Computed values

We ran r2SCAN on potassium pyrotellurite [P21/c] and found that its √⟨u_a²⟩ of K at 298 K is 0.137 angstrom, its rms displacement of K along the b axis at 298 K is 0.134 angstrom, its √⟨u_c²⟩ of K at 298 K is 0.128 angstrom, its √⟨u_a²⟩ of Te at 298 K is 0.104 angstrom, its rms displacement of Te along the b axis at 298 K is 0.104 angstrom and its √⟨u_c²⟩ of Te at 298 K is 0.103 angstrom.
We ran HSE06 + spin-orbit coupling on holes in the valence band of Ca2ZnBi2 [Cmc21] and found that its thermoelectric power at 900 K and a carrier density of 1e+18 cm⁻³ is -23 uV/K, its thermoelectric power at 900 K and a carrier density of 1e+19 cm⁻³ is -13 uV/K and its thermoelectric power at 900 K and a carrier density of 1e+20 cm⁻³ is 66 uV/K.